Simulation summary

| formula | symmetry | case | functional | remark | calculated widest band gap in the vicinity of the Fermi level [eV] |
|---|---|---|---|---|---|
| CsHPtF6 | C2 | neutral vacant F site (site 3 of 3), 36-atom cell | HISS | doubtful | 3.510 |